Calculations on orthorhombic Cu2ZnO3 [F222] with r2SCAN+U yield a cell volume per atom of 11.1 Å3/atom.
With r²SCAN, we obtain for orthorhombic NiInGe [Cmce] a cell volume per atom of 16.6 Å3/atom.
With r²SCAN, we obtain for monoclinic Ti4NbWN6 [Cm] a cell volume per atom of 9.8 Å3/atom.
With r2SCAN+U, we obtain for CuCrTiO4 [P31m] a formation energy per atom of -2.36 eV/atom.
With r2SCAN+rVV10, we obtain for MoTe [C2/m] a ρ of 7.05 g/cm^3, an atomisation energy per atom of 4.50 eV/atom and a Fermi-level density of states of 0.355 per eV per atom.
Calculations on Pm3TlC [Pm-3m] with r2SCAN+rVV10 (remark: 4f moments left out) yield a total magnetic moment per atom of 0.00 Bohr magnetons per atom.
Calculations on orthorhombic cupric selenate [Pnma] with r2SCAN+U+rVV10 yield a largest altermagnetic splitting between spin-up and spin-down bands of 0.12 eV, an average AM spin splitting of 0.020 eV and a stabilization energy of the best altermagnetic state over the best non-altermagnetic state of 1.3 meV per magnetic atom.
With r2SCAN+U, we obtain for monoclinic iron orthovanadate [P21] a formation energy per atom of -1.99 eV/atom. As measured, FeVO4 (P-1) has a formation enthalpy of -2.0072 eV/atom (298 K).
Calculations on orthorhombic Ca2FeO4 [Cmce] with r²SCAN (remark: the magnetic order is undecided) yield a largest site-resolved magnetic moment of 3.03 μB, a saturation magnetization of 0.53 T, an absolute value of the spin polarization at E_F of 32 % and an energetic preference for ferromagnetism over the lowest-lying alternative ordering of 1 meV per magnetic atom.
With r2SCAN+rVV10, we obtain for triclinic LaBi2ScO6 [P1] a formation energy per atom of -2.58 eV/atom.
With GGA-PBEsol, we obtain for monoclinic V11Mn8Al5 [C2/m] a shear modulus G of 79 GPa and an elastic modulus (E) of 208 GPa.
With r²SCAN, we obtain for a (110) slab of orthorhombic RuO(OH) [Pmn21] an E_vac − E_F of 4.55 eV.
Calculations on CoGa2O5 [C2/m] with r2SCAN+U yield a ρ of 5.79 g/cm^3 and a decomposition energy (negative if stable) of 49 meV per atom.
With r2SCAN+rVV10, we obtain for Fe2PdS4 [C2/c] a formation energy per atom of -0.43 eV/atom.
Calculations on tetragonal Zr2TaW2C3 (110) [I4/mmm] with r²SCAN yield an E_vac − E_F of 4.19 eV.
With r²SCAN, we obtain for the (121) surface of ThMn4C4 [I4/m] a specific surface energy of 1.68 J/m².